Computed values

Formula  Symmetry  Method  Average DOS within approximately ±0.4 eV of the Fermi level [states/eV per atom]
PbSiTe3  P-31m  HSEsol  0.414